- the reaction Rh(C2H4)2(acac)* → Rh(C2H4)(acac)* + C2H4* on Rh(111) precovered with 10.2 Si per nm², 1.57 nm² cell, acac: acetylacetonate: harmonic transition-state theory on rev-vdW-DF2 (remark: this method missed its lab check on clean surfaces' barriers; the surface itself rearranges; a bond is so stretched that an adsorbate may be little more than its pieces; an adsorbed state may be short-lived; no saddle was found on the path; may be too fast, as any rise to the separated fragments isn't counted; further bonds break past the saddle) log10 of the forward rate coefficient in s⁻¹ at 200 °C 9.3, log10 of the forward rate coefficient in s⁻¹ at 300 °C 10.5, log10 of the forward rate coefficient in s⁻¹ at 400 °C 11.5
- transition state for conversion of MoI$_{4}$ and H$_{2}$O$_{2}$ into Mo(OOH)I$_{3}$ and HI by homogeneous vapor-phase protonolysis, reaction in the triplet state: ωB97X-D3(BJ) forming H–I bond length 1.74 Å, Mayer bond order (MBO) of the H–I bond being formed 0.71
- m-ZrO$_{2}$, carbon in an interstitial position (C$_{i}$), net spin moment: 1 μB for charge +3, 0 μB for charge +2, metastable defect configuration for charge +2: r2SCAN meta-GGA (remark: one charge is never the lowest (negative U); this method missed its lab check) ε(3+/2+) − E$_{v}$ 1.81 eV, E$_{c}$ − ε(3+/2+) 2.34 eV
- gaseous ZnMe(NCO), name: (isocyanato)(methyl)zinc: G0W0@ωB97X-D3(BJ)//ωB97X-D3(BJ) (remark: not checked against measurements) electron binding energy of occupied level 8, numbered downward from the highest with degenerate levels taken together 17.8 eV, electron binding energy of occupied level 9, numbered downward from the highest with degenerate levels taken together 18.8 eV, electron binding energy of occupied level 10, numbered downward from the highest with degenerate levels taken together 22.6 eV, electron binding energy of occupied level 11, numbered downward from the highest with degenerate levels taken together 28.1 eV, electron binding energy of occupied level 12, numbered downward from the highest with degenerate levels taken together 33.0 eV
- reaction Ir(MeCp)(cod)* → Ir(cyclo[CCH2CH2CHCHCH2CH2CH])(MeCp)* + H* on Ir(111) precovered with 3.7 N per nm², 1.61 nm² cell, cod: 1,5-cyclooctadiene: rev-vdW-DF2 (remark: this method missed its lab check on clean surfaces' barriers; any barrier to entering the layer is left out) transition-state energy relative to the gas-phase reactant -0.68 eV
- α-cristobalite SiO$_{2}$(101) with 4.9 single Si-OH groups per nm², reaction O-Cu(dmap)* + H2O → O-Cu(OH)* + Hdmap (co-reactant's ligand exchange; following O-H* + Cu(dmap)2 → O-Cu(dmap)* + Hdmap; the grafted Cu is bonded to one O and one OH of the surface; dmap = 1-dimethylamino-2-propoxo), 1.63 nm² supercell: RPBE//r²SCAN+rVV10 (remark: r2SCAN+rVV10 missed its lab check on barriers; the reference surface relaxed to a lower form) barrier height referenced to the adsorbed state 0.90 eV, ΔE$_{TS}$ with reactants at infinite separation as reference 0.52 eV, reverse barrier from the adsorbed products 0.48 eV, overall energy barrier including desorption (largest rise from any state to a later one) 0.96 eV
- o-HfO$_{2}$ in Pca2$_{1}$, no. 29, vacancy-scandium pair (v$_{O}$–Sc$_{Hf}$), charge +2, spin 1/2, on the O site with 3 Hf at a mean 2.10 Å, about C1 symmetry, nucleus: Sc with 6 O at 2.05 to 2.26 Å, part of the defect, 2.26 Å from the atom with the most spin: r²SCAN on HSE06 geometries (remark: transition-metal guests' couplings missed their lab check; the electron may be partly the host's own) a$_{iso}$(⁴⁵Sc) -9.94 MHz, axial ⁴⁵Sc HFC parameter b (A$_{∥}$ = A$_{iso}$ + 2b) 0.91 MHz
- the reaction IrCl(CO)3* → Ir(CO)3* + Cl* on Si-terminated IrSi(011) (axes b < a < c) precovered with 3.8 N(CH3)2 per nm², 1.57 nm² cell: RPBE//rev-vdW-DF2 (remark: it binds differently on the clean surface) transition-state destabilization relative to the clean surface, both energies referenced to the gas (positive = less stable) 1.56 eV
- m-Hf$_{0.5}$Zr$_{0.5}$O$_{2}$ (110) slab in vacuum (P21/c, 8 cation layers), alternating planes of hafnium and zirconium, uptake of 3 NH$_{3}$ per 38 Å² cell on each face: r²SCAN+rVV10 (remark: not checked against measurements; some molecules are loosely bound and turn easily; sensitive to the arrangement of H) average Bader charge per cation in cation layer 1 from the higher-E$_{vac}$ surface 2.62 e, average Bader charge per cation in cation layer 2 from the higher-E$_{vac}$ surface 2.66 e, average Bader charge per cation in cation layer 3 from the higher-E$_{vac}$ surface 2.66 e, average Bader charge per cation in cation layer 4 from the higher-E$_{vac}$ surface 2.66 e, average Bader charge per cation in cation layer 5 from the higher-E$_{vac}$ surface 2.66 e, average Bader charge per cation in cation layer 6 from the higher-E$_{vac}$ surface 2.66 e
- amorphous Ga-Zn-O with Ga:Zn = 5:1, random O atom, pristine: r²SCAN with a full core hole (remark: such values missed their lab check; a learned potential made the glass) O K-edge onset (σ = 0.25 Mb, 1 eV broadening, calibrated to expt. ZnO peak, avg. of 64 sites) 532.74 eV, min E$_{onset}$ of the O K edge (64 sites, σ$_{abs}$ = 0.25 Mb, broadening 1 eV, aligned to exp. ZnO peak) 531.57 eV, photon energy at which the O K-edge absorption cross-section rises to 0.25 Mb (highest of 64 sites, 1 eV broadening, calibrated on the experimental ZnO peak) 533.51 eV, SD (1σ) of the O K-edge XANES onset energy over 64 sites 0.43 eV, mean O K-edge leading-edge position at 0.25 Mb for the 27 sites with 2 Ga and 1 Zn in the first coordination shell (1 eV broadening, calibrated to the experimental ZnO peak position) 532.56 eV, onset energy E$_{onset}$ of the O K absorption edge at 0.25 Mb (average of the 26 sites with a first coordination shell of 3 Ga, 1 eV broadening, calibrated against the measured ZnO peak) 532.95 eV
- amorphous Ga-Zn-O with Ga:Zn = 1:5, Zn atom (with a share of the trapped electrons; neighbours O at 1.99, 2.05 and 2.10 Å; nearest metal Zn at 2.61 Å; 1.9 Å from the defect) at an O vacancy holding one H (charge -1; as H on metal; the missing O was bonded to 4 Zn; nearest metals Zn at 1.9 Å, Zn at 2.0 Å, Zn at 2.1 Å, Zn at 2.2 Å and Zn at 3.4 Å): r²SCAN ΔSCF (remark: not checked against measurements; a learned potential made the glass; it may ionize in a larger cell; metals trap two of the electrons, and in HSE06 such forms are almost never as stable as charge +1; without the cell's charged background, about 0.2 eV higher per unit of positive charge) Zn 2p core-level binding energy shift relative to the Zn average in the defect-free film -0.37 eV
- wurtzite GaN co-doped with Li (12.5% of cation sites) and Si (25% of cation sites), zero external stress, single Ga$_{30}$Si$_{12}$Li$_{6}$N$_{48}$ SQS cell, concerted ferroelectric switching via layered hexagonal geometry: DFT (PBEsol) (remark: the same calculation in r2SCAN+rVV10 missed its lab check; real films switch at far lower fields) intrinsic coercive field from the maximum slope of the switching path, forward 40.8 MV/cm, E$_{c}$ (intrinsic, max. path slope, backward) 46.7 MV/cm